Computed values

Task: estimate the HSE06 result for C$_6$H$_6$AgLiN$_4$ (space group #14).
Answer: calculated bandgap 4.54 eV

Q: What does r2SCAN+rVV10 give for Ba$_2$Pt$_4$Sb$_3$Sr (space group #115)?
A: The imaginary part of the interband dielectric function at 3 eV is 10 and the imaginary part of the interband dielectric function at 5 eV is 7.3.